Formula & Case & Method & Remark & Bader charge of the reacting Hf atom at the transition state [e] & Bader charge of the reacting O atom at the transition state [e] & Bader charge of the reacting Mo atom at the transition state [e] & Bader charge of the reacting Cl atom at the transition state [e] \\
\hline
aminated (001) surface of monoclinic HfO2 with bridging NH2 and OH densities of 3.8 and 3.8 nm⁻², respectively & reaction MoCl5 → MoCl4* + Cl*, 1.06 nm² cell & r²SCAN+rVV10 & an unconfirmed saddle; the saddle may be that of another motion; the slab has a lower form & 2.66 & -1.18 & 2.25 & -0.70 \\